Computed values

We ran BEEF-vdW on rev-vdW-DF2 geometries on an ordered monolayer of the carboxylic acid C12H24O3 (R-COOH → RCOO* + ½ H2, R = 11-hydroxyundecyl) on bare RuAl(110) (5.32 molecules per nm², 2 per cell) (remark: this kind of calculation missed its lab check; r2SCAN+rVV10's magnetism here may be an artefact; such changes were mostly too negative) and found that its work function change upon coating is -0.66 eV.